First-principles data

* Ni2FeMn [Pmmm, no. 47]: LDA (remark: not the ground state; doubtful: it includes the strain energy of another functional's geometry) ΔE_f 0.03 eV per atom
* SnHfSiGeO8 [I-4m2, no. 119]: MACE-MPA-0 (machine-learned potential) ΔE_f -2.50 eV per atom
* MoWReO9 [P2/m, no. 10]: LAK (remark: doubtful: it includes the strain energy of another functional's geometry) ΔE_f -2.05 eV per atom
* Al4Ni3 [C2/m, no. 12]: SevenNet-l3i5 (machine-learned potential) ΔE_f -0.48 eV per atom